With a fit to the RPA's screening (on r²SCAN's bands), we obtain for cubic lithium oxide (Fm-3m) an inverse screening length μ of 1.35 Å⁻¹. With DFT-PBEsol, we obtain for the (10-12) surface of Ti2CSb (P63/mmc) a surface energy per unit area of 1.59 J m⁻².